Calculations on the reaction Ru(PhEt)(chd)* → Ru(cyclo[C(CH2CH2)CHCHCHCHCH])(chd)* + H* on Ru(10-15) (PhEt: ethylbenzene, chd: 1,3-cyclohexadiene) with harmonic transition-state theory on RPBE//rev-vdW-DF2 (remark: a bond is so stretched that an adsorbate may be little more than its pieces; an adsorbate's ring lies on the surface, and has nearly left its metal) yield a decadic logarithm of the forward rate coefficient in s⁻¹ at 200 °C of 7.0, a decadic logarithm of the forward rate coefficient in s⁻¹ at 300 °C of 7.9 and a decadic logarithm of the forward rate coefficient in s⁻¹ at 400 °C of 8.6. With harmonic transition-state theory on rev-vdW-DF2, we obtain for the reaction CH3CHCHC* → CH2CHCHC* + H* on Si/Ti-terminated C54-TiSi2(131) (axes a < b < c) (remark: this method missed its lab check on barriers) a decadic logarithm of the forward rate coefficient in s⁻¹ at 200 °C of 7.6, a decadic logarithm of the forward rate coefficient in s⁻¹ at 300 °C of 8.6, a decadic logarithm of the forward rate coefficient in s⁻¹ at 400 °C of 9.2 and a log10 kb (s⁻¹ per site, unit coverages) at 300 °C of 9.1. Calculations on the reaction Rh(Cp)* → Rh* + (Cp)* on Rh(211) with harmonic transition-state theory on r²SCAN+rVV10//rev-vdW-DF2 (remark: the same calculation in rev-vdW-DF2 missed its lab check on barriers; an adsorbate's ring lies on the surface, and has nearly left its metal; the slab's lower magnetic state isn't used) yield a decadic logarithm of the forward rate coefficient in s⁻¹ at 200 °C of 7.9, a decadic logarithm of the forward rate coefficient in s⁻¹ at 300 °C of 8.7 and a decadic logarithm of the forward rate coefficient in s⁻¹ at 400 °C of 9.3. With harmonic transition-state theory on r²SCAN+rVV10//rev-vdW-DF2, we obtain for the loss of one Cl atom from adsorbed MoO₂Cl₂ to the Mo(321) surface, leaving MoO₂Cl* and Cl*, at a silicon precoverage of 5.4 atoms per nm² (A = 1.11 nm²) (remark: the same calculation in rev-vdW-DF2 missed its lab check on clean surfaces' barriers; it may split as it lands; the barrier may be too high, as the path starts above the reactants' lowest state; may be too fast, as any rise to the separated fragments isn't counted) a decadic logarithm of the forward rate coefficient in s⁻¹ at 200 °C of 6.0, a decadic logarithm of the forward rate coefficient in s⁻¹ at 300 °C of 7.3 and a decadic logarithm of the forward rate coefficient in s⁻¹ at 400 °C of 8.2. Calculations on CH₃CH₂I* decomposition to CH₂CH₂I* + H* over Ir(111) in the presence of coadsorbed ethylcyclopentadienyl (EtCp) at 1.9 nm⁻² (A = 1.61 nm²) with harmonic transition-state theory on rev-vdW-DF2 (remark: this method missed its lab check on clean surfaces' barriers; further bonds break past the saddle) yield a decadic logarithm of the forward rate coefficient in s⁻¹ at 200 °C of 10.7, a decadic logarithm of the forward rate coefficient in s⁻¹ at 300 °C of 11.1, a decadic logarithm of the forward rate coefficient in s⁻¹ at 400 °C of 11.4 and a log10 kb (s⁻¹ per site, unit coverages) at 300 °C of 11.4. Calculations on the reaction Al(dmap)I* → AlI* + dmap* on Al-terminated NiAl(100) (dmap: 1-dimethylamino-2-propoxide) with harmonic transition-state theory on r²SCAN+rVV10//rev-vdW-DF2 (remark: the same calculation in rev-vdW-DF2 missed its lab check on barriers; the barrier may be far too high, as the path may not begin at the reactant's lowest pose; DFT didn't follow the whole path) yield a decadic logarithm of the forward rate coefficient in s⁻¹ at 200 °C of 3.4, a decadic logarithm of the forward rate coefficient in s⁻¹ at 300 °C of 5.0, a decadic logarithm of the forward rate coefficient in s⁻¹ at 400 °C of 6.1 and a log10 kb (s⁻¹ per site, unit coverages) at 300 °C of 3.3. With harmonic transition-state theory on r²SCAN+rVV10//rev-vdW-DF2, we obtain for the reaction Zr(Cp)* → Zr(cyclo[CCHCHCHCH])* + H* on Al-terminated D023-ZrAl3(110) (remark: the same calculation in rev-vdW-DF2 missed its lab check on barriers) a decadic logarithm of the forward rate coefficient in s⁻¹ at 200 °C of -5.6, a decadic logarithm of the forward rate coefficient in s⁻¹ at 300 °C of -2.4, a decadic logarithm of the forward rate coefficient in s⁻¹ at 400 °C of -0.3 and a log10 kb (s⁻¹ per site, unit coverages) at 300 °C of 2.4. With harmonic transition-state theory on RPBE//rev-vdW-DF2, we obtain for the reaction CCHN* → CHC* + N* on Co/Si-terminated CoSi2(110) a decadic logarithm of the forward rate coefficient in s⁻¹ at 200 °C of 1.2, a decadic logarithm of the forward rate coefficient in s⁻¹ at 300 °C of 3.3, a decadic logarithm of the forward rate coefficient in s⁻¹ at 400 °C of 4.8 and a log10 kb (s⁻¹ per site, unit coverages) at 300 °C of 8.1.